Formula; Symmetry; Case; Theory; Result
InTi4; Immm, No. 71; -; TASK; density of states N(E) averaged over approximately EF ± 0.2 eV 0.884 states/eV per atom
B2 InPd; -; titanium-for-indium substitution (Ti(In)), doped with 25% titanium; PBEsol+DMFT; "largest paramagnetic-state d-shell local moment at long times 0.973 μ_B; largest instantaneous d-electron local moment 1.769 μ_B"
GaCdAsS; R3m, No. 160; -; r2SCAN; volume 24 Å³ per atom
Al6In2AsSb7; P3m1, No. 156; germanium-for-indium substitution (Ge(In)) (next to 3 As and 1 Sb), site fraction 1/6; M06-SX; computed E_LUMO − E_HOMO 0.000 eV
TaPdF6; -; oxygen-for-fluorine substitution (O(F)) (site 1 of 2) in a sheet, site fraction 1/24; PBEsol; ΔE_sub 0.8 eV
Pt3Ti5; Cmmm, No. 65; -; PBEsol; density of states N(E) averaged over approximately EF ± 0.4 eV 1.271 states/eV per atom
Nb4SeS11; Pm, No. 6; -; r2SCAN+rVV10; "reflectance (589 nm) 42.16 %; index of refraction at 589 nm 4.338; optical constant k at λ = 589 nm 1.226; index of refraction at 193 nm 1.654; optical constant k at λ = 193 nm 2.326"
aluminum; -; (0001)-cut slab, ~14 Å thick, outermost Al replaced by Ag; r2SCAN; electron work function 4.6 eV
Nb2TiGe2; P4/mbm, No. 127; (100)-oriented surface, thickness t = 6.7 Å; PBEsol; γ_surf 2.6 J m⁻²
Ge2C; I-4m2; (100) surface, 7.0 Å film; r2SCAN; electron work function 4.6 eV
In2GeSiO7; Cm, No. 8; neutral missing silicon atom (v(Si)), 44-site supercell, all Δμ = 0 relative to the elemental phases; r2SCAN; defect formation enthalpy ΔHf 13.7 eV
Bi3LiO4At2; Amm2, No. 38; -; r2SCAN+D3(BJ); hole eff. mass (directional harmonic avg.) 0.568 mₑ